DFT results

According to PBE, monoclinic Cd<sub>12</sub>Se<sub>9</sub>Te<sub>2</sub>S [#8] has a mean atomic volume of 30.5 Å³/atom.

According to MACE-MPA-0 (machine-learned potential), a neutral Ti vacancy in TiNbRu4Al2 [R-3m] (32-atom cell, from the pure elements) has a formation energy E<sub>f</sub> of 4.91 eV.

According to r²SCAN, a neutral selenium vacancy defect in a sheet of WSSe (36-atom simulation cell) (remark: doubtful) has an ionization potential of 5.93 eV.

According to rev-vdW-DF2, a neutral Se interstitial in W3S4Se2 [P3m1] (36-atom cell, from the pure elements) has a formation energy E<sub>f</sub> of 2.73 eV.

At the PBEsol level, a (0 0 1) slab of jervisite (NaScSi<sub>2</sub>O<sub>6</sub>) (d<sub>slab</sub> = 5.1 Å) shows an ionization potential of 5.92 eV.

At the PBEsol level, a (1 1 1) slab of antifluorite lithium selenide [#225] (d<sub>slab</sub> = 17.2 Å) shows an ionization potential of 4.52 eV.

At the PBEsol level, rhombohedral LaLu<sub>3</sub>Zr<sub>4</sub>O<sub>14</sub> [#166] shows a formation enthalpy of -3.49 eV atom⁻¹.

According to r²SCAN, Al substituting for Mg (site 2 of 3) in Mg3Cd3SeTe5 [P3m1] (1 in 9) has a unit-cell edge length a of 4.564 Å, a unit-cell parameter c of 22.20 Å, a mean dopant-site bond length (CN = 4) of 2.731 Å and a volume change per atom of 0.110 %.